{"compound": "LiCuS", "space_group": "R-3m", "method": "HSE06", "formation energy [eV per atom]": -0.86}
{"compound": "CaCl₂", "space_group": "Pa-3, no. 205", "measured": "CaCl2 (Pnnm): formation enthalpy -795.8 kJ/mol", "method": "r2SCAN+rVV10", "formation energy [eV per atom]": -2.79}
{"compound": "Be₃WN₄", "space_group": "P6₃mc, no. 186", "method": "r2SCAN", "formation energy [eV per atom]": -0.98}
{"compound": "Mg4In5", "space_group": "I4/mmm", "method": "r2SCAN", "formation energy [eV per atom]": -0.09}